Relaxed structures from a DFT study of the aqueous cleavage of the Ga-O bond of Ga(OH)2(H2O)-OIn(OH)2(H2O) (a cluster model of an oxide of In, Ga, Zn or Sn, such as IGZO or ITO) by HCl; 3 further explicit waters, its parts already together

They can include metastable forms and fragments. Learned potentials proposed many of the starting structures.

An intermediate (1 Cl, 1 Ga, 15 H, 1 In and 10 O atoms, singlet), relaxed in B3LYP-D4 in a continuum of water:
28
pbc="F F F"
O 3.104 -0.617 0.122
In 1.09 -0.345 0.605
O 1.115 -0.379 2.718
O 0.529 -2.534 0.318
O 0.668 -0.118 -1.57
Ga -0.812 0.831 -2.254
O -0.685 2.495 -1.451
O -2.216 -0.12 -1.483
O 0.983 1.922 0.572
Cl -0.837 0.842 -4.46
O -1.578 -2.754 -1.293
O -1.184 -0.251 0.968
O 0.079 2.03 3.14
H 3.601 -0.824 0.928
H 2.029 -0.462 3.027
H -0.245 -2.649 -0.313
H 1.262 -3.044 -0.062
H -1.878 -1.821 -1.44
H -3.104 0.21 -1.685
H 0.609 2.191 1.449
H 0.356 2.245 -0.137
H 0.592 2.549 3.777
H -0.34 3.182 -2.039
H -1.338 -3.085 -2.172
H 0.817 -0.966 -2.018
H -1.711 -0.176 0.124
H -1.404 0.532 1.496
H 0.497 1.116 3.134

The products' complex (1 Cl, 1 Ga, 15 H, 1 In and 10 O atoms, singlet), relaxed in B3LYP-D4 in a continuum of water:
28
pbc="F F F"
O 2.346 -0.041 -1.606
In 0.796 0.845 -0.469
O 1.528 2.741 0.014
O -1.15 1.482 0.448
O 1.472 -0.011 1.496
Ga -1.722 -1.534 2.428
O -1.998 0.298 2.589
O 0.092 -1.84 2.699
O -0.278 -1.068 -0.927
Cl -2.974 -2.686 3.863
O -2.099 -1.992 0.666
O -0.281 1.555 -2.386
O 1.434 0.359 -4.045
H 3.177 0.433 -1.451
H 2.435 2.825 -0.314
H -1.892 1.398 -0.173
H -1.454 1.031 1.307
H -1.661 0.666 3.42
H 0.364 -2.747 2.493
H -1.01 -1.404 -0.308
H 0.34 -1.807 -1.044
H 1.122 -0.481 -4.413
H 0.245 1.18 -3.148
H -3.007 -1.78 0.4
H 1.598 0.679 2.167
H 0.936 -0.749 1.946
H 1.88 0.125 -3.171
H -0.238 2.521 -2.481
